Computed values

When the (001) surface of Hf2Zr2C3 (space group C2/m) (ending in Zr over C) is calculated with DFT (r2SCAN), the specific surface energy is 2.15 J m⁻².

We ran r²SCAN+rVV10 with HSE06 band edges on the point defect Al_{Zn} in ordered ZnTe0.5Se0.5 (space group P3m1) (Wyckoff 1b, x = 1/3, y = 2/3, z = 0.47, at the chemical potential limit most favourable to the defect) and found that its midgap formation energy is 0.06 eV.

We ran DFT (r2SCAN) on a dilute Cu dopant in Co2N (dicobalt nitride) (space group Pnnm) (remark: it replaces Co) and found that its heat of solution ΔH_sol at the solubility limit is 0.52 eV and its relaxation volume ΔV_rel is 1.6 Å³ per solute atom.

When the C14 SrMg2 (10-11) surface (space group P63/mmc) (Sr-terminated, with Sr and 2 Mg beneath) is calculated with DFT (r2SCAN), the work function is 2.36 eV.

When the point defect Ca_{Te} in CaTe2O5 (space group P21/c) (crystallographic site 4e, x/a = 0.35, y/b = 0.14, z/c = 0.49) is calculated with DD-RSH-CAM (remark: further charges may be stable), the charge-state transition level (2-/0) referenced to the VBM is 2.98 eV and the charge-state transition level (2-/0) under the CBM is 3.21 eV.

We ran r²SCAN with HSE06 band edges on the point defect Hf_{In} in ZnInGaO4 (indium gallium zinc oxide) (space group R3m) (remark: further charges may be stable) and found that its charge-state transition level (0/+) under the CBM is 0.03 eV.

When Ca on Y's site next to N on O's site in cubic Y2O3 (space group Ia-3) is calculated with PBE0, the complex binding energy (Ca_{Y}′ + N_{O}^{••••} -> (Ca_{Y}-N_{O})^{•••}, positive = bound) is 1.72 eV, the complex binding energy (Ca_{Y}′ + N_{O}^{•••} -> (Ca_{Y}-N_{O})^{••}, positive = bound) is 1.67 eV, the complex binding energy (Ca_{Y}′ + N_{O}^{••} -> (Ca_{Y}-N_{O})^{•}, positive = bound) is 0.79 eV, the complex binding energy (Ca_{Y}′ + N_{O}^{×} -> (Ca_{Y}-N_{O})′, positive = bound) is 0.03 eV and the complex binding energy (Ca_{Y}′ + N_{O}′ -> (Ca_{Y}-N_{O})′′, positive = bound) is -0.59 eV.

We ran DFT (r2SCAN) on the PtSn4 (001) surface (space group Ccce) (terminated by 2 Sn, with Pt beneath) and found that its specific surface energy is 0.65 J m⁻².

We ran r²SCAN with HSE06 band edges on the point defect Li_{In} in In3PO4 (space group P63) (growth conditions giving the lowest defect formation energy) and found that its midgap formation energy is 0.33 eV.

We ran hybrid DFT (HSE06) on the (102) surface of YCuOTe (space group P4/nmm) (ending in CuO over Te, from the bulk band edges) and found that its electron affinity (EA) is 2.44 eV.

We ran r²SCAN+rVV10 with HSE06 band edges on the point defect H_{i} in Ge3TeSe2 (space group P3m1) (growth conditions giving the lowest defect formation energy) and found that its midgap formation energy is 1.54 eV.

When the zircon thorium germanate (110) surface (terminated by 2 O, with ThGe beneath, from the bulk band edges) is calculated with hybrid DFT (HSE06), the VBM depth below vacuum is 8.55 eV.

When the (100) surface of BaGdCo2O5 (space group P4/mmm) (ending in Co2O3 over BaGdO2 and, on the other side, ending in BaGdO2 over Co2O3) is calculated with DFT (r2SCAN), the average surface energy is 1.15 J m⁻² and the mean surface stress (f_xx + f_yy)/2 (tension positive) is 2.2 N/m.

We ran DFT (r2SCAN) on the (100) surface of Sr4Ca5 (space group I4/mmm) (ending in half a plane of Sr2Ca over 2 Ca) and found that its specific surface energy is 0.49 J m⁻².

We ran hybrid DFT (HSE06) on the point defect Cl_{S} in NaBS2 (sodium metathioborate) (space group R-3c) (crystallographic site 18e, x/a = 0.24, y/b = 0, z/c = 0.25) (remark: further charges may be stable) and found that its charge-state transition level (0/+) referenced to the VBM is 2.67 eV, its charge-state transition level (0/+) under the CBM is 0.83 eV, its charge-state transition level (-/0) referenced to the VBM is 3.27 eV and its charge-state transition level (-/0) under the CBM is 0.23 eV.

When the CaAg4Sb2 (0001) surface (space group R-3m) (Ag-terminated, with Ag and Sb beneath) is calculated with DFT (r2SCAN), the outward shift δz of outer Ag atoms with respect to mid-slab is -0.43 Å.